Task: estimate the PBEsol on r²SCAN geometries result for copper hopping between interstitial positions in vanadium nitride (VN) in P6̄m2, hexagonal (remark: not checked against measurements).
Answer: barrier to long-range 3D migration 3.16 eV and E_sol of Cu at the highest saddle point (μ_Cu = E_bulk) 11.85 eV

Q: What does RPBE on r²SCAN geometries give for vacancy-mediated migration of molybdenum in titanium nitride (TiN) in Fm3̄m, cubic (on Ti's site, paired with a vacancy of Ti) (remark: not checked against measurements; activation energies built on it missed their lab check)?
A: The barrier to long-range 3D migration is 3.93 eV and the maximum saddle-point energy of the dopant-moving jumps, with the lowest dopant–vacancy pair as zero is 3.93 eV.

Q: What does RPBE give for diffusion of the W self-interstitial along the (211) twin boundary in C11b WSi2 (remark: not checked against measurements; the defect's lowest form includes an antisite, and might come apart; a path might leave an antisite behind; may depend on the cell's width)?
A: The migration energy along [12̄0] is 2.49 eV, the migration energy along [215̄] is 2.49 eV, the lowest-direction migration energy relative to bulk is 0.95 eV and the migration barrier in the easiest direction minus the bulk's, plus the segregation energy is -4.58 eV.

Task: estimate the HSE06 on r²SCAN geometries result for tungsten hopping between interstitial positions in diniobium nitride (Nb₂N) in P3̄1m, trigonal (remark: not checked against measurements; a lower, disordered structure isn't counted; a lower path may be missing; a hybrid on so coarse a k-mesh is unreliable in a metal).
Answer: Em in the (001) plane 1.48 eV

Q: What does RPBE give for the Al vacancy on Al/Y-terminated C15 Al2Y(111) (ideal cut, lowest-energy termination) (remark: the same calculation in r2SCAN missed its lab check on pure metals' adatoms; a lower path may exist; a lower form of the defect may exist; uses lower magnetic states in which it wasn't relaxed; this ideal face wouldn't be stable in equilibrium)?
A: The barrier height for migration is 2.30 eV and the ΔEf + ΔEm for diffusive transport, stoichiometric crystal at 300 °C is 3.55 eV.

Q: What does RPBE give for the Zr adatom on Al/Zr-terminated L12 Al3Zr(100) (ideal cut, lowest-energy termination) (remark: the same calculation in r2SCAN missed its lab check on pure metals' adatoms; no saddle was resolved above the path's highest minimum; the saddle point is unconfirmed; uses lower magnetic states in which it wasn't relaxed)?
A: The barrier height for migration is 0.63 eV and the ΔEf + ΔEm for diffusive transport, stoichiometric crystal at 300 °C is 3.22 eV.

Task: estimate the HSE06 result for argon hopping between interstitial positions in monoclinic zirconia (path: the lowest for long-range travel within one plane, charge 0) (remark: not checked against measurements).
Answer: barrier height for migration 2.38 eV, pressure derivative of the migration barrier, dE_m/dP 10.0 Å3, ∂Em/∂ε_biax in the (001) plane, tensile strain positive -201 meV/% and slope of the hopping barrier versus tensile strain for uniaxial loading along [100] -76 meV/%

Task: estimate the r2SCAN result for diffusion of the interstitial C along the Σ5 (310)[001] symmetric tilt grain boundary in L12 Al3Sc (remark: not checked against measurements).
Answer: migration energy along [001] 1.36 eV, migration energy along [13̄0] 1.98 eV, lowest-direction migration energy relative to bulk -0.62 eV and migration barrier in the easiest direction minus the bulk's, plus the segregation energy -1.48 eV